Compound & Symmetry & Functional & Elastic tensor component C33 [GPa] & Elastic tensor component C44 [GPa] \\
\hline
HfSnS3Se & P3m1 & rVV10 & 38.16 & 7.90 \\